With r2SCAN+rVV10, we obtain for C<sub>13</sub>H<sub>11</sub>NNiO<sub>6</sub> (space group P-1, #2) an average net Bader charge per N atom of -1.31 e, an average net Bader charge per H atom of 0.28 e, an average net Bader charge per Ni atom of 1.36 e, an average net Bader charge per C atom of 0.33 e and an average net Bader charge per O atom of -1.25 e.
With r2SCAN meta-GGA, we obtain for the tantalum iridium boride TaIrB (space group Pmma, #51) an Im ε<sub>inter</sub> at ħω = 3 eV of 21 and an Im ε<sub>inter</sub> at ħω = 5 eV of 13.
Calculations on intermetallic Zr<sub>2</sub>ZnAl<sub>2</sub> (space group C2/m, #12) with r2SCAN meta-GGA yield a volume-normalized absorption cross section of a small nanosphere in water (400–700 nm) of 16 μm²/μm³ and a volume-normalized absorption cross section of a small nanosphere in water (700–1350 nm) of 5.9 μm²/μm³.
With r2SCAN meta-GGA, we obtain for ZrCu3Al2 (space group P6/mmm) a formation energy of -0.3 eV/atom.
With r2SCAN meta-GGA, we obtain for intermetallic Mo<sub>5</sub>CrGa<sub>2</sub> (space group P-4m2, #115) a bare conduction-electron plasma energy E<sub>p</sub> of 3.75 eV, a lowest unscreened intraband plasma energy over electric-field directions of 3.58 eV, a lowest plasmon frequency of 21.63 eV, a solar absorptance of an opaque sample of 38 %, a VLT (10 nm film) of 13 % and a width of the hyperbolic region of 0.00 eV.
Calculations on intermetallic Mg<sub>5</sub>Ag (space group P-62m, #189) with r2SCAN meta-GGA (remark: metallic, and in good metals electrons carry most of the heat) yield a Pugh's ratio B/G of 1.50, a longitudinal acoustic velocity of 5.40 km s⁻¹, a shear-wave speed c<sub>s</sub> of 3.21 km s⁻¹, an average acoustic velocity of 3.55 km s⁻¹, a θ<sub>D</sub> of 386 K and a theoretical minimum κ<sub>L</sub> of 0.87 W/m·K.
With r2SCAN meta-GGA, we obtain for Cu2MnSiS4 (space group I-42m) a band gap pressure coefficient of -8.7 meV/GPa, a calculated band gap volume deformation potential of 0.72 eV, a logarithmic volume derivative of the magnetic moment of 0.08 and a bulk modulus B of 82.7 GPa.
Calculations on Ca6AuGa5 (space group Cmmm) with r2SCAN meta-GGA yield a reflectance (λ = 450 nm) of 53 %, a reflectance (λ = 550 nm) of 65 %, a reflectance (λ = 633 nm) of 68 % and a reflectance (λ = 650 nm) of 69 %.